* tetragonal Zn4AuPd3Sr2 [P-4m2, no. 115]: r²SCAN reflectance (450 nm) 56 %, reflectance (550 nm) 68 %, reflectance (633 nm) 71 %, reflectance (650 nm) 72 %
* Ta2Ni3B2 [Cmmm]: r²SCAN reflectance (450 nm) 52 %, reflectance (550 nm) 54 %, reflectance (633 nm) 59 %, reflectance (650 nm) 60 %
* tetragonal Al4CoSc2Si2 [I4/mmm, no. 139]: r²SCAN reflectance (450 nm) 45 %, reflectance (550 nm) 46 %, reflectance (633 nm) 46 %, reflectance (650 nm) 46 %
* orthorhombic SnTbGe [Cmcm, no. 63]: r²SCAN reflectance (450 nm) 47 %, reflectance (550 nm) 50 %, reflectance (633 nm) 55 %, reflectance (650 nm) 55 %
* tetragonal AuAg [I4_1/amd, no. 141]: r²SCAN reflectance (450 nm) 38 %, reflectance (550 nm) 89 %, reflectance (633 nm) 92 %, reflectance (650 nm) 93 %
* cubic RuFe2Ta [F-43m, no. 216]: r²SCAN reflectance (450 nm) 59 %, reflectance (550 nm) 53 %, reflectance (633 nm) 57 %, reflectance (650 nm) 57 %
* Hf3PtAl3Ge2 [P-62m]: r²SCAN reflectance (450 nm) 45 %, reflectance (550 nm) 55 %, reflectance (633 nm) 53 %, reflectance (650 nm) 53 %
* NdPdSn [P-62m]: r²SCAN reflectance (450 nm) 47 %, reflectance (550 nm) 48 %, reflectance (633 nm) 50 %, reflectance (650 nm) 52 %
* Mg2CrH6 [Fm-3m]: r²SCAN reflectance (450 nm) 15 %, reflectance (550 nm) 8 %, reflectance (633 nm) 3 %, reflectance (650 nm) 2 %
* monoclinic AlFe2 [C2/m, no. 12]: r²SCAN reflectance (450 nm) 47 %, reflectance (550 nm) 50 %, reflectance (633 nm) 55 %, reflectance (650 nm) 57 %
* monoclinic ZrY5As6 [C2/m, no. 12]: r²SCAN reflectance (450 nm) 38 %, reflectance (550 nm) 39 %, reflectance (633 nm) 38 %, reflectance (650 nm) 38 %
* tetragonal InRh5La2Si2 [P4/mbm, no. 127]: r²SCAN reflectance (450 nm) 42 %, reflectance (550 nm) 47 %, reflectance (633 nm) 50 %, reflectance (650 nm) 49 %
* tetragonal GaPd7Te2 [I4/mmm, no. 139]: r²SCAN reflectance (450 nm) 53 %, reflectance (550 nm) 60 %, reflectance (633 nm) 67 %, reflectance (650 nm) 68 %
* monoclinic TiSbS4 [P2/m, no. 10]: r2SCAN+rVV10 reflectance (450 nm) 25 %, reflectance (550 nm) 27 %, reflectance (633 nm) 30 %, reflectance (650 nm) 31 %
* orthorhombic AuPt3O6 [Cmmm, no. 65]: r²SCAN reflectance (450 nm) 36 %, reflectance (550 nm) 33 %, reflectance (633 nm) 42 %, reflectance (650 nm) 41 %
* RhPd3B2 [Pm]: r²SCAN reflectance (450 nm) 43 %, reflectance (550 nm) 46 %, reflectance (633 nm) 50 %, reflectance (650 nm) 50 %